Calculated properties

MoCu7Sr16O28 [P1] was studied in r²SCAN+U, where its crystallographic density D_x equals 5.32 g/cm3 and its energy above the convex hull of competing phases equals 44 meV atom⁻¹.
Y2GeO5 [C2/c] was studied in r2SCAN, where its high-frequency dielectric constant ε_∞ (r2SCAN) equals 3.46.
RhNb2Zr2(103) surface [I4/mmm] was studied in r2SCAN, where its surface energy per unit area equals 1.99 J/m².
MgY2BaO5 [Immm] was studied in r²SCAN+rVV10, where its incompressibility equals 141 GPa.
Within r²SCAN+rVV10, Sc2GeS [I4_1/amd] is found to have a calculated band gap of 0.00 eV.
Within G0W0 with spin-orbit coupling, Be2Si2AsP3 [C2] is found to have a calculated band gap of 1.91 eV.
Au(110) surface was studied in r2SCAN, where its electron work function equals 5.01 eV. Experiment gives it a work function of 5.2 eV (fcc, single crystal, (110) face).
Within r²SCAN0, Al7MnY8O24 [P-1] is found to have a calculated band gap of 4.34 eV.
Within r2SCAN, SnGeO4 [P21/c] is found to have a cell volume per atom of 10.6 Å³/atom.
Within HSE06, Sb2(TeO3)3 [P21/c] is found to have a calculated direct gap E_g^dir of 4.23 eV, a calculated E_g^SOC of 4.13 eV, a crystallographic density D_x of 4.55 g/cm3 and an energy above the convex hull of competing phases of 77 meV atom⁻¹.
Within GLLB-SC, Rb3NbO8 [I-42m] is found to have a calculated E_g (GLLB-SC) of 5.40 eV.
Within HSE06, K3SiO3NH2 [P-1] is found to have a calculated band gap of 5.28 eV.
Within r²SCAN+rVV10, KWN2 [I-42d] is found to have a magnetic moment per atom of 0.00 μB per atom.
Within r2SCAN, Ti5In2N3 [R-3m] (anion: N) is found to have a hydrolysis energy (forming NH3) of -1.58 eV per H₂O.
Within r2SCAN, Fe3NiP2 [Pmc21] is found to have a heat of formation of -0.32 eV atom⁻¹.
LiGe2N3 [Cmc21] was studied in a fit to the RPA's screening (on r²SCAN's bands), where its range-separation parameter μ equals 1.39 Å⁻¹.